Calculated properties

At the ωB97X-D3(BJ) level, the gas-phase reaction Ru(EtCp)(dmpd) + Si(OH)4 → Ru(OSi(OH)3)(EtCp) + Hdmpd (second reactant: a molecular model of a silanol, in a model with no Si-H; surface modeled: silica; Hdmpd: 2,4-dimethyl-1,3-pentadiene, dmpd: 2,4-dimethylpentadienyl) shows a distance between the Ru and C atoms of the reacting bond in the first reactant of 2.13 angstrom, a Mayer's bond order for the reacting ruthenium-carbon bond in the first-listed reactant of 2.96, a Hirshfeld partial charge on the Ru atom of the first reactant of 0.34 e, a R_H–O (reacting bond in reactant 2) of 0.96 angstrom and a Mayer bond order of the second reactant's reacting hydrogen–oxygen bond of 0.94.